1. monoclinic Ta2Rb3AsS11 (Cc): r2SCAN+rVV10 stiffness coefficient c11 47.3 GPa, stiffness coefficient c12 12.4 GPa, stiffness coefficient c13 17.1 GPa, stiffness coefficient c22 27.2 GPa, stiffness coefficient c23 12.1 GPa, stiffness coefficient c33 34.7 GPa
2. monoclinic Al2Ga5Mg4 (P2/m): DFT-r2SCAN stiffness coefficient c11 94.7 GPa, stiffness coefficient c12 41.1 GPa, stiffness coefficient c13 49.6 GPa, stiffness coefficient c22 77.8 GPa, stiffness coefficient c23 43.3 GPa, stiffness coefficient c33 99.3 GPa
3. orthorhombic Zr3Sr4O10 (Pbca): DFT-r2SCAN stiffness coefficient c11 229 GPa, stiffness coefficient c12 100 GPa, stiffness coefficient c13 108 GPa, stiffness coefficient c22 229 GPa, stiffness coefficient c23 93.5 GPa, stiffness coefficient c33 233 GPa
4. orthorhombic TiCr2La2BaO9 (Cmmm): r2SCAN+U stiffness coefficient c11 342 GPa, stiffness coefficient c12 119 GPa, stiffness coefficient c13 105 GPa, stiffness coefficient c22 354 GPa, stiffness coefficient c23 107 GPa, stiffness coefficient c33 363 GPa